- V_Si + H near the SiO₂/4H-SiC interface (polar faces), depth 0.7 Å in the 4H-SiC, SiO₂ on Si-face (0001), interface 1: HISS (remark: one site in one model; includes a wider rearrangement of the stack; a broken-symmetry spin state; the same calculation in HSE06 missed its lab check) defect level (0/-1) above E_V of 4H-SiC 2.08 eV